Computed values

1. HfGe4SiN8 (space group R3m, no. 160), -0.8% (10-10) biaxial strain: DFT-PBEsol strain energy per atom 1.884 meV per atom, ⟨σ_∥⟩ (tension positive) -3.621 GPa
2. Ge5Si3 (space group P3m1), -3.6% uniaxial strain along [0001]: Tersoff (force field) strain energy per atom 14.38 meV per atom, longitudinal stress in uniaxial tension (+) or compression (−) -5.927 GPa
3. KLiTe (space group P4/nmm), +2% biaxial strain in the (001) plane, other dimensions held: DFT-PBEsol strain energy per atom 3.680 meV per atom, ⟨σ_∥⟩ (tension positive) 0.940 GPa
4. beta-gallium oxide, uniaxial strain ∥ [010]: +1%: PET-OMAD-S (machine-learned potential) strain energy per atom 0.840 meV per atom, longitudinal stress in uniaxial tension (+) or compression (−) 2.518 GPa
5. Ti3Mg2O8 (space group P6_3mc, no. 186), uniaxial strain ∥ [0001]: -0.75%: rigid-ion Morse (force field) strain energy per atom 0.290 meV per atom, longitudinal stress in uniaxial tension (+) or compression (−) -1.109 GPa
6. AlScGaInO6 (space group R3, no. 146), uniaxial strain ∥ [0001]: +1.5%: MACE-MPA-0 (machine-learned potential) strain energy per atom 1.666 meV per atom, longitudinal stress in uniaxial tension (+) or compression (−) 3.306 GPa
7. zinc germanium nitride (space group P3m1, no. 156), uniaxial strain ∥ [11-20]: +0.8%: DFT (LDA) strain energy per atom 0.480 meV per atom, longitudinal stress in uniaxial tension (+) or compression (−) 1.696 GPa
8. MgZnO2 (space group R3m), +0.8% biaxial strain in the (0001) plane: DFT-PBEsol strain energy per atom 1.069 meV per atom, ⟨σ_∥⟩ (tension positive) 1.989 GPa
9. cubic CsPbCl3 (space group Pm-3m), -1.6% biaxial strain in the (111) plane: DFT-PBE strain energy per atom 1.373 meV per atom, ⟨σ_∥⟩ (tension positive) -0.375 GPa
10. CuAgAs2S2 (space group Pmn2_1, no. 31), +1% (001) biaxial strain: MACE-MPA-0 (machine-learned potential) strain energy per atom 0.617 meV per atom, ⟨σ_∥⟩ (tension positive) 0.446 GPa
11. IrCo7 (space group P-6m2), +3% biaxial strain in the (0001) plane: PET-OMat-S (machine-learned potential) strain energy per atom 24.44 meV per atom, ⟨σ_∥⟩ (tension positive) 10.59 GPa
12. ZrSi2O6 (space group C222), +2.4% biaxial strain in the (001) plane, other dimensions held: SevenNet-0 (machine-learned potential) strain energy per atom 13.85 meV per atom, ⟨σ_∥⟩ (tension positive) 5.084 GPa
13. 2H-Si0.5Ge0.5, +1.2% (0001) biaxial strain: GFN1-xTB (tight binding) strain energy per atom 3.293 meV per atom, ⟨σ_∥⟩ (tension positive) 1.863 GPa
14. ordered Nb0.5Ta0.5Al3 (space group C2/m, no. 12), +1% (001) biaxial strain: PET-OMat-S (machine-learned potential) strain energy per atom 2.556 meV per atom, ⟨σ_∥⟩ (tension positive) 2.481 GPa
15. Al2GaSb3 (space group Imm2, no. 44), uniaxial strain ∥ [010]: +2.25%: MACE-MPA-0 (machine-learned potential) strain energy per atom 3.154 meV per atom, longitudinal stress in uniaxial tension (+) or compression (−) 1.492 GPa
16. HfGeSiN4 (space group Cm), -2.4% biaxial strain in the (001) plane: PET-OMAD-S+D3(BJ) (machine-learned potential) strain energy per atom 16.64 meV per atom, ⟨σ_∥⟩ (tension positive) -10.56 GPa
17. TiPbSr2O6 (space group P4mm, no. 99), shear strain of +3% between the [110] and [001] directions: PET-OMat-S (machine-learned potential) strain energy per atom 1.077 meV per atom, shear stress σ_s 0.832 GPa
18. TiMoCN (space group Cm), -3.6% biaxial strain in the (001) plane, other dimensions held: SevenNet-0 (machine-learned potential) strain energy per atom 47.72 meV per atom, ⟨σ_∥⟩ (tension positive) -20.81 GPa
19. MnFeCo2 (space group P2/m), +3% uniaxial strain along [100]: MEAM (force field) strain energy per atom 8.788 meV per atom, longitudinal stress in uniaxial tension (+) or compression (−) 7.997 GPa
20. SnTi2Ba3O9 (space group Cmm2, no. 35), uniaxial strain ∥ [010]: +1.2%: RPBE strain energy per atom 1.464 meV per atom, longitudinal stress in uniaxial tension (+) or compression (−) 2.665 GPa
21. spinel ZnIn2O4 (space group Fd-3m), +2.4% uniaxial strain along [001], other dimensions held: WC strain energy per atom 4.676 meV per atom, longitudinal stress in uniaxial tension (+) or compression (−) 4.803 GPa
22. ReMoO6 (space group P4/mmm), -2% uniaxial strain along [100]: DFT-PBEsol (remark: doubtful) strain energy per atom 11.06 meV per atom
23. TaPb2ScO6 (space group Amm2, no. 38), +3.6% (010) biaxial strain: SevenNet-l3i5 (machine-learned potential) strain energy per atom 21.21 meV per atom, ⟨σ_∥⟩ (tension positive) 6.217 GPa
24. SnTiPb2O6 (space group Fm-3m, no. 225), uniaxial strain ∥ [110]: -1%: BLYP strain energy per atom 0.460 meV per atom, longitudinal stress in uniaxial tension (+) or compression (−) -1.363 GPa
25. CuAu-ordered Al0.5Ga0.5N, -1% (001) biaxial strain: r²SCAN+D3(BJ) strain energy per atom 1.987 meV per atom, ⟨σ_∥⟩ (tension positive) -2.988 GPa
26. MoTa (space group Cmmm, no. 65), -0.8% (001) biaxial strain: MACE-MPA-0 (machine-learned potential) strain energy per atom 2.322 meV per atom, ⟨σ_∥⟩ (tension positive) -2.823 GPa
27. barium titanate (space group I4/m, no. 87), -2% (001) biaxial strain: PET-OMat-S (machine-learned potential) strain energy per atom 4.051 meV per atom, ⟨σ_∥⟩ (tension positive) -2.062 GPa
28. MnPbI4 (space group R-3m, no. 166), -0.5% (0001) biaxial strain: PET-OMat-S+D3(BJ) (machine-learned potential) strain energy per atom 0.238 meV per atom, ⟨σ_∥⟩ (tension positive) -0.213 GPa
29. ordered InTe0.5Se0.25S0.25 (space group P3m1, no. 156), -0.75% (0001) biaxial strain: PET-MAD-S 1.6+D3(BJ) (machine-learned potential) strain energy per atom 0.856 meV per atom, ⟨σ_∥⟩ (tension positive) -0.582 GPa
30. InCu2ScO4 (space group P-3m1, no. 164), uniaxial strain ∥ [1-100]: -2%: DFT-PBE strain energy per atom 2.669 meV per atom, longitudinal stress in uniaxial tension (+) or compression (−) -2.942 GPa
31. ordered Ge0.75Si0.25 (space group P-6m2, no. 187), uniaxial strain ∥ [0001]: +1.5%: GFN1-xTB (tight binding) strain energy per atom 1.881 meV per atom, longitudinal stress in uniaxial tension (+) or compression (−) 1.681 GPa
32. ordered Hg0.25Zn0.75Te (space group Amm2, no. 38), uniaxial strain ∥ [010]: -1%: Stillinger-Weber (force field) strain energy per atom 0.513 meV per atom, longitudinal stress in uniaxial tension (+) or compression (−) -0.556 GPa